Computed values

compound  space group  system  theory  remark  result
monoclinic (P21/c) HfO2 with Y on 3.12% of the cation sites and P on 3.12% of the cation sites  -  stress-free, one quasi-random Hf30YPO64 cell  r²SCAN+rVV10  -  density 9.702 g/cm³; effective polar phonon frequency 343 cm-1
IrAl intermetallic  Pm-3m, no. 221  random substitution of aluminum by magnesium, concentration 24% on the aluminum sublattice, 11.8 per 100 sites overall  GGA-PBEsol  -  density 13.4 g/cm³; volume change from the perfect crystal with as many sites (uncertain by 0.5 points or more) 1.5 %
Mo  Im-3m, no. 229  random substitution of molybdenum by platinum, 12.0 defects per 100 lattice sites  GGA-PBEsol  -  density 11.8 g/cm³; volume change from the perfect crystal with as many sites (uncertain by 0.5 points or more) -0.1 %
(Sr, Ta)-codoped t-Hf0.5Zr0.5O2 (P42/nmc) with dopants on 3.12% and 6.25% of cation sites, respectively  -  fully relaxed Zr15Hf14Ta2SrO64 supercell, one special quasi-random structure  r²SCAN+rVV10  the tetragonal cell is distorted, and is tetragonal only on average  density 8.246 g/cm³; effective polar phonon frequency 258 cm-1
Al3Sc  Pm-3m  randomly placed Nb atoms on Sc sites, 5.8 per 100 lattice sites, or 23% of the Sc sites  GGA-PBEsol  -  density 3.43 g/cm³; volume change from the perfect crystal with as many sites (uncertain by 0.5 points or more) -2.2 %
solid Gd(C2H12B2N)3(thf) (C2H12B2N has SMILES [BH3-][N+]([BH3-])(C)C)  -  molecular crystal, space group Pca21, 8 formula units per primitive cell, an ordered model of a disordered crystal  rev-vdW-DF2  -  density 1.321 g/cm³; shortest lattice constant 10.249 Å; middle lattice constant 20.319 Å; longest lattice constant 21.471 Å
monoclinic HfO2 of space group P21/c doped with Al at a 6.25% cation-site fraction and H at a 3.12% anion-site fraction  -  fully relaxed Hf30Al2O62H2 supercell, one special quasi-random structure  r²SCAN+rVV10  -  density 9.792 g/cm³; effective polar phonon frequency 356 cm-1
solid Ba(C11H14F6NO3)2 (C11H14F6NO3 has SMILES CCOCCOCCN=C(C=C([O-])C(F)(F)F)C(F)(F)F)  -  molecular lattice, space group P21, primitive-cell Z = 4  rev-vdW-DF2  -  density 1.817 g/cm³; lattice constant along the unique axis 14.542 Å
solid Ga2(C5H10N)2(Me)4 (C5H10N has SMILES [NH-]C1CCCC1)  -  molecular crystal, space group P21, hypothetical packing copied from the Al analogue  rev-vdW-DF2  -  density 1.430 g/cm³; lattice constant along the unique axis 12.056 Å; lowest optical phonon wavenumber at Γ 15 cm-1
Ta  Im-3m, no. 229  random substitution of tantalum by niobium, 12.0 defects per 100 lattice sites  GGA-PBEsol  -  density 16.1 g/cm³; volume change from the perfect crystal with as many sites (uncertain by 0.5 points or more) 0.1 %
Mo3Si  Pm-3n  randomly placed interstitial N atoms, 6.2 per 100 lattice sites  GGA-PBEsol  -  density 8.95 g/cm³; volume change from the perfect crystal with as many sites (uncertain by 0.5 points or more) 3.9 %